Task: estimate the ωB97M-V//ωB97X-D3(BJ) result for gaseous Hf(SH) (name: (sulfanyl)hafnium) (remark: spin-contaminated).
Answer: Hf 5d contribution to the hole orbital after ionisation without geometry relaxation 77 %, Hf 6s contribution to the hole orbital after ionisation without geometry relaxation 12 %, proportion of the orbital vacated on vertical ionisation lying outside the occupied shells of the free atoms 9 % and r_rms of the orbital vacated on vertical ionisation 1.5 Å

Task: estimate the ωB97M-V//ωB97X-D3(BJ) result for gaseous HfMe (name: methylhafnium) (remark: spin-contaminated).
Answer: Hf 5d contribution to the hole orbital after ionisation without geometry relaxation 83 %, Hf 6s contribution to the hole orbital after ionisation without geometry relaxation 8 %, proportion of the orbital vacated on vertical ionisation lying outside the occupied shells of the free atoms 9 % and r_rms of the orbital vacated on vertical ionisation 1.5 Å

Task: estimate the ωB97M-V//ωB97X-D3(BJ) result for gaseous HfCl2(OH) (name: dichloro(hydroxo)hafnium).
Answer: Hf 5d contribution to the hole orbital after ionisation without geometry relaxation 59 %, Hf 6s contribution to the hole orbital after ionisation without geometry relaxation 34 %, proportion of the orbital vacated on vertical ionisation lying outside the occupied shells of the free atoms 7 % and r_rms of the orbital vacated on vertical ionisation 1.6 Å

Task: estimate the ωB97M-V//ωB97X-D3(BJ) result for gaseous Hf(OiPr) (name: isopropoxohafnium) (remark: spin-contaminated).
Answer: Hf 5d contribution to the hole orbital after ionisation without geometry relaxation 88 %, proportion of the orbital vacated on vertical ionisation lying outside the occupied shells of the free atoms 9 % and r_rms of the orbital vacated on vertical ionisation 1.4 Å